Calculated properties

r2SCAN run on Ba₇Hf(BO₃)₆ [R3̄] finished: modulus of rigidity = 31 GPa, Young modulus = 78 GPa
r2SCAN run on cobalt titanate (CoTiO₃) [R3c] finished: modulus of rigidity = 67 GPa, Young modulus = 181 GPa
r2SCAN run on Co₆Ni₈CuGa [I4/mmm] finished: modulus of rigidity = 89 GPa, Young modulus = 233 GPa
r2SCAN run on CuTaVO₆ [P2₁/c] finished: modulus of rigidity = 65 GPa, Young modulus = 167 GPa